Calculated properties

rhombohedral Mg₂ScBiO₆ in R3; GGA-PBEsol; theoretical smallest direct gap 2.048 eV
InGaAl10N10As2 in P1, +3% uniaxial strain along [100]; r²SCAN; longest distance from In to its first shell of neighbours 2.238 Å; mean transverse strain -0.781 %
tetragonal Ba₂TaSnO₆ in P4/mmm; r²SCAN; elastic constant C33 190.7 GPa; elastic constant C44 74.98 GPa; Poisson's ratio (Hill average) 0.236; longitudinal speed of sound in a polycrystal 5.618 km/s; transverse speed of sound in a polycrystal 3.301 km/s; elastic Debye temperature 446.5 K
orthorhombic In₅Al₂P₅As₂ in Imm2; SevenNet-0+D3(BJ) (machine-learned potential); bulk modulus 67 GPa
rhombohedral Sc₃Ga₃WO₁₂ in R3; r²SCAN; formation energy -2.81 eV/atom
trigonal Ba₂NiCu₃Si₂ in P3m1; r²SCAN; lattice constant a 4.131 Å; lattice constant c 11.28 Å; density 5.778 g/cm³; mean distance to the nearest neighbour 2.576 Å
orthorhombic SiSe₂ in Ibam, uniaxial strain ε = -0.75% along [100]; SCAN0; theoretical band gap 3.79 eV [lab value: unstrained SiSe2 (phase not stated): band gap 2.4 eV]
wurtzite ZnS in P63mc, +1.5% biaxial strain in the (11-20) plane; HSE; theoretical band gap 3.20 eV [lab value: unstrained ZnS (2H, P63mc): band gap 3.91 eV (2 K, gap at Gamma)]
monoclinic In₃BN₂As₂ in Cm; r²SCAN; mean distance from the B site to its 2 nearest neighbours 1.521 Å
rhombohedral Al₈PAs₅Sb₂ in R3m, -1% (11-20) biaxial strain; PET-OMat-S (machine-learned potential); energy relative to the unstrained cell 2.141 meV/atom; mean in-plane stress, positive in tension -1.371 GPa
monoclinic ordered WS₀.₅Se₁.₅ in Cm; rev-vdW-DF2; energy relative to the Imm2 order -1.170 meV/atom
tetragonal CuAl₃P₂Te₂ in P-4m2; MS2; theoretical band gap 0.73 eV